First-principles data

BaBiSe2O6Cl in Cmc21 by r2SCAN shifted to the HSE06 gap → refractive index at long wavelengths 2.00, electronic permittivity 4.00, refractive index at 589 nm 2.05, birefringence at long wavelengths 0.071, birefringence at 589 nm 0.075, Abbe number 30
PbZnKRb in Amm2 by r2SCAN shifted to the HSE06 gap → refractive index at long wavelengths 3.42, electronic permittivity 11.7, refractive index at 589 nm 4.05, birefringence at long wavelengths 0.722, birefringence at 589 nm 2.474, onset of direct absorption at 1 per μm 0.80 eV
Pd3CoNa3O8 in C2/m by r2SCAN+U shifted to the HSE06 gap → refractive index at long wavelengths 2.53, electronic permittivity 6.42, refractive index at 589 nm 3.02, birefringence at long wavelengths 0.572, birefringence at 589 nm 1.188, onset of direct absorption at 1 per μm 1.80 eV
bonshtedtite (Na3FeCO7P) by r2SCAN+U shifted to the HSE06 gap → refractive index at long wavelengths 1.61, electronic permittivity 2.58, refractive index at 589 nm 1.62, birefringence at long wavelengths 0.070, birefringence at 589 nm 0.073, Abbe number 54
SnBeCl4 in Pmn21 by r2SCAN+rVV10 shifted to the HSE06 gap → refractive index at long wavelengths 1.96, electronic permittivity 3.82, refractive index at 589 nm 2.02, birefringence at long wavelengths 0.045, birefringence at 589 nm 0.043, Abbe number 19
GaZr2(PO4)3 in R-3c by r2SCAN shifted to the HSE06 gap → refractive index at long wavelengths 1.74, electronic permittivity 3.03, refractive index at 589 nm 1.77, birefringence at long wavelengths 0.038, birefringence at 589 nm 0.040, Abbe number 37
LaAsP4 in P21/m by r2SCAN shifted to the HSE06 gap → refractive index at long wavelengths 3.27, electronic permittivity 10.7, refractive index at 589 nm 3.73, birefringence at long wavelengths 0.196, birefringence at 589 nm 0.385, onset of direct absorption at 1 per μm 1.46 eV
MgGeS3O12 in R3c by r2SCAN shifted to the HSE06 gap → refractive index at long wavelengths 1.59, electronic permittivity 2.53, refractive index at 589 nm 1.60, birefringence at long wavelengths 0.001, birefringence at 589 nm 0.002, Abbe number 69